{"formula": "H interstitial (H_i) near the interface, o-Hf0.5Zr0.5O2(100) on a-Al2O3", "case": "depth of 5.4 Å in amorphous Al2O3 from interface 2, 1 O neighbor(s) in charge state +1, 2 Al neighbor(s) in charge state -1", "xc": "HSE06", "remark": "one site in one model; one charge is only metastable; this method missed its lab check; includes rebonding", "vertical level above valence band of orthorhombic Hf0.5Zr0.5O2 (charge 0 to +1) [eV]": 0.13, "relaxation energy after the vertical transition (charge 0 to +1) [eV]": 5.49, "mass-weighted displacement ΔQ between the charge states (+1/0) [amu^½ Å]": 7.1}
{"formula": "bare Pt(111)", "case": "C atom (bonded to H, N and C, and to Pt of the surface; one of 2 alike) of intact adsorbed pyridine, coverage 0.94 per nm²", "xc": "RPBE ΔSCF on r2SCAN+rVV10 geometries", "remark": "not checked against measurements", "core-level C 1s binding-energy shift (relative to C bonded to H, N and C in gaseous pyridine, after adding the adsorbate-free surface's work function) [eV]": -0.77}
{"formula": "bare Ru(0001) surface", "case": "one impact of a neutral 75 eV Ar atom, normal incidence, impact line 0.77 Å from a top Ru atom and 1.30 Å from another Ru atom 2.0 Å below the top, slab at 0 K, at peak force on the projectile", "xc": "PBEsol on r2SCAN geometries", "remark": "not checked against measurements; one trajectory, not a mean", "potential energy (relative to the slab at rest and the projectile far away) [eV]": 36.36}
{"formula": "C interstitial near the amorphous SiO2/amorphous InGaZnO4 interface", "case": "1.4 Å into the amorphous InGaZnO4 from interface 2, bonded to 1 Ga + 2 O at charge +2, bonded to 2 O + 1 Zn at charge 0, Fermi level at the VBM of amorphous InGaZnO4, against graphite", "xc": "HISS", "remark": "one site in one model; includes a wider rearrangement of the stack; not checked against measurements", "formation energy (charge +1) [eV]": 0.13}